- Y3Rh3Ga8 (Immm), neutral yttrium-site vacancy (V_{Y}), site 2a at 0 0 0, Y-rich: r²SCAN unrelaxed defect formation energy 3.91 eV, variation of the total magnetic moment 0.0 Bohr magnetons
- La2Mo3O12 (P-42_1m), neutral oxygen-site vacancy (V_{O}), site 8f at 0.01 0.77 0.7, O-rich: r²SCAN unrelaxed defect formation energy 5.47 eV, variation of the total magnetic moment 0.0 Bohr magnetons
- CaIr2O6 (P-31m), neutral oxygen-site vacancy (V_{O}), O-rich: r²SCAN unrelaxed defect formation energy 3.42 eV, variation of the total magnetic moment 2 Bohr magnetons
- tetragonal SrTiO3, neutral strontium-site vacancy (V_{Sr}), Sr-rich: r²SCAN unrelaxed defect formation energy 10.43 eV, variation of the total magnetic moment 0.0 Bohr magnetons
- SrMgSn (Pnma), neutral strontium-site vacancy (V_{Sr}), Sr-rich: r²SCAN unrelaxed defect formation energy 2.77 eV, variation of the total magnetic moment 0.0 Bohr magnetons
- ZrRuAs (P-62m), neutral zirconium-site vacancy (V_{Zr}), Zr-rich: r²SCAN unrelaxed defect formation energy 3.00 eV, variation of the total magnetic moment 0.0 Bohr magnetons
- Sc2SnO2 (I4/mmm), neutral scandium-site vacancy (V_{Sc}), Sc-rich: r²SCAN unrelaxed defect formation energy 8.15 eV, variation of the total magnetic moment 0.0 Bohr magnetons
- TaAs (I4_1md), neutral tantalum-site vacancy (V_{Ta}), Ta-rich: r²SCAN unrelaxed defect formation energy 3.41 eV, variation of the total magnetic moment 0.0 Bohr magnetons